r²SCAN+rVV10 run on Ba2SbBSe5 (space group P-1) finished: net magnetization = 0.00 μ_B/atom